First-principles data

Q: What does r2SCAN on r2SCAN+rVV10 geometries give for one He atom in amorphous TiSi2O6 (remark: not checked against measurements; a learned potential made the glass)?
A: The barrier to permeation (highest point of the easiest path through the glass, relative to the free gas, median over 5 cells) is 0.30 eV.

Task: estimate the r2SCAN on r2SCAN+rVV10 geometries result for one H2 molecule in amorphous As₂Se₃ network (remark: not checked against measurements; a learned potential made the glass; in some cells a lower path may be missing, or the top is approximate, as no saddle converged).
Answer: barrier to permeation (highest point of the easiest path through the glass, relative to the free gas, median over 5 cells) 0.61 eV and barrier to diffusion (highest point of the easiest path through the glass, relative to the lowest site, median over 5 cells) 0.58 eV